First-principles data

Task: estimate the PBEsol result for tetragonal VTiSi [I4/mmm, no. 139].
Answer: formation energy -0.4 eV/atom